First-principles data

ZnHg2CdTe4 (space group #25) by LAK -> calculated smallest valence-to-conduction band gap at the same k-point 0.440 eV
β-cesium chloride, P = 4 GPa by PBEsol -> calculated smallest valence-to-conduction band gap at the same k-point 4.996 eV; vs measured: CsCl (Pm-3m) at ambient pressure: band gap 8.4 eV (approximate, exciton absorption not clearly separated, optical absorption)
cubic perovskite CaSnO3 (space group Pm-3m) by GW (G0W0@PBE) -> calculated smallest valence-to-conduction band gap at the same k-point 4.466 eV
chalcopyrite silver thiogallate, I-42d symmetry prior to optimization by PBE+D3 -> calculated smallest valence-to-conduction band gap at the same k-point 0.991 eV; vs measured: band gap 2.6 eV